First-principles data

We ran GAM on the (100) surface of Sc2S2Se [Immm] (3.7 Å film) and found that its CBM depth below vacuum is 4.11 eV. We ran DFT (r2SCAN) on a (100)-oriented surface of CdSTe₂Zn₂ [#119] (film 6.3 angstroms in thickness) and found that its CBM depth below vacuum is 3.87 eV. When a (112̄0)-oriented surface of ordered Ga₀.₂Al₀.₈As₀.₂Sb₀.₈ [#160] (film 6.4 angstroms in thickness) is calculated with hybrid DFT (HSE06), the CBM depth below vacuum is 4.70 eV. When a (101̄0)-oriented surface of At₃CsK₂ [#164] (film 4.5 angstroms in thickness) is calculated with DFT (LDA), the CBM depth below vacuum is 2.74 eV. We ran DFT (PBEsol) on the (010) surface of BiSb3Se6 [P21/m] (8.0 Å film) and found that its CBM depth below vacuum is 4.32 eV. We ran hybrid DFT (HSE06) on a sheet of SnZnSeTe (remark: doubtful) and found that its CBM depth below vacuum is 4.32 eV. We ran DFT (r2SCAN) on a (100)-oriented surface of ordered Cd₀.₂Hg₀.₂Zn₀.₆Se [#44] (film 6.2 angstroms in thickness) and found that its CBM depth below vacuum is 3.93 eV. When a nanosheet of HI₂La is calculated with DFT (PBEsol), the CBM depth below vacuum is 3.35 eV. We ran HSE06+D3 on a nanosheet of As₂S₂Se [#14] (1-layer) and found that its CBM depth below vacuum is 3.26 eV. We ran HSE12s on a (112̄0)-oriented surface of AlCdSbSe [#160] (film 15.2 angstroms in thickness) and found that its CBM depth below vacuum is 3.83 eV. When the (11-20) surface of Zn2In2O5 [R3m] (6.9 Å film) is calculated with HSEsol+SOC, the CBM depth below vacuum is 4.33 eV. We ran r²SCAN+D4 on the (010) surface of K2Li3Br5 [C2/m] (4.2 Å film) and found that its CBM depth below vacuum is 1.58 eV. When a (112̄0)-oriented surface of AsCuSSi [#160] (film 9.4 angstroms in thickness) is calculated with DFT (LDA), the CBM depth below vacuum is 5.02 eV. When a (112̄0)-oriented surface of As₂O₆Pd [#162] (film 7.3 angstroms in thickness) is calculated with DFT (r2SCAN), the CBM depth below vacuum is 6.41 eV. When a (101̄1)-oriented surface of BaBi₂O₆ [#162] (film 14.8 angstroms in thickness) is calculated with hybrid DFT (HSE06), the CBM depth below vacuum is 5.10 eV. We ran hybrid DFT (HSE06) on a (010)-oriented surface of AuGaTe₃ [#2] (film 19.2 angstroms in thickness) and found that its CBM depth below vacuum is 4.51 eV. We ran WC on the (010) surface of MgCd2S3 [Cmc21] (3.5 Å film) and found that its CBM depth below vacuum is 3.11 eV. When a (110)-oriented surface of BrClPb [#62] (film 7.8 angstroms in thickness) is calculated with DFT (PBEsol), the CBM depth below vacuum is 3.43 eV. When a neutral S-on-Te antisite (site 4 of 4) in a sheet of Ga6Te4SeS (60-atom cell) is calculated with HISS (remark: doubtful), the CBM depth below vacuum is 3.49 eV. When a (100)-cut slab of CuLi₅O₄ (≈10-Å-thick layer with the outermost Li substituted by K, indices in the ordered crystal's lattice basis) is calculated with rev-vdW-DF2, the CBM depth below vacuum is 1.69 eV. When a (100)-oriented surface of O₂Pb [#62] (film 12.2 angstroms in thickness) is calculated with HSEsol+SOC, the CBM depth below vacuum is 7.24 eV. We ran DFT (LDA) on a (112̄0)-oriented surface of B8 MgTe (film 12.5 angstroms in thickness) and found that its CBM depth below vacuum is 4.36 eV. We ran vdW-DF-cx on a nanosheet of Pd₂S₃ [#59] (2L) and found that its CBM depth below vacuum is 4.71 eV. We ran AM05 on a (100)-oriented surface of ordered Mg₀.₄Cd₀.₂Zn₀.₄Te [#119] (film 6.7 angstroms in thickness) and found that its CBM depth below vacuum is 3.25 eV. We ran rVV10 on a nanosheet of S₂Sb₆Se₂Te₅ [#12] (1-layer) and found that its CBM depth below vacuum is 4.71 eV. We ran hybrid DFT (HSE06) on a (110)-oriented surface of L-FMg₂N (film 5.9 angstroms in thickness) and found that its CBM depth below vacuum is 2.57 eV. We ran DFT (PBEsol) on the (010) surface of K2Ag2GeSe4 [Fddd] (6.8 Å film) and found that its CBM depth below vacuum is 3.29 eV. When a (110)-oriented surface of B₂NP [#26] (film 12.5 angstroms in thickness) is calculated with HSE12, the CBM depth below vacuum is 3.69 eV. When a (112̄0)-oriented surface of As₂In₅N₃ [#166] (film 3.5 angstroms in thickness) is calculated with DFT (r2SCAN), the CBM depth below vacuum is 4.50 eV. We ran HISS+SOC on a (010)-oriented surface of As₂B₄PSb [#8] (film 6.8 angstroms in thickness) and found that its CBM depth below vacuum is 4.46 eV. When a nanosheet of InSbTe₃ [#62] (1-layer) is calculated with HISS, the CBM depth below vacuum is 4.04 eV. We ran r²SCAN+rVV10 on a nanosheet of ordered ScSBr₀.₅I₀.₅ [#25] (1-layer) (remark: doubtful) and found that its CBM depth below vacuum is 4.26 eV.